DFT results

With r2SCAN+rVV10, we obtain for the band of the wag of SiH2 bonded to N and O (mixed with the C-C stretch of CH3 bonded to C; one mode per cell) at the reacting site after the step O-SiMe3* + SiH2(NEt2)2 → O-SiH2(NEt2)* + SiMe3(NEt2) (earlier: SiMe3(NMe2) binds at O-H and loses NMe2 as HNMe2) on hydroxylated (101) face of α-cristobalite SiO2 with 4.9 OH nm⁻² present as single silanols (1.6 nm² cell) (remark: such values missed their lab check in r2SCAN+rVV10; the product may have lower forms) an ω_harm of 927 cm^-1.